We ran r²SCAN on NaZnSH (R3̄m, rhombohedral) (on the lattice of NaZnSeH) and found that its mean distance to the nearest neighbour is 2.107 Å and its mean distance from the S site to its 3 nearest neighbours is 2.437 Å.
We ran HSE06 on Li5NBr2 (Immm) (+2.25% shear strain between [010] and [100]) and found that its mean distance to the nearest neighbour is 2.090 Å, its shortest distance from Br to its first shell of neighbours is 2.633 Å and its longest distance from Br to its first shell of neighbours is 2.754 Å.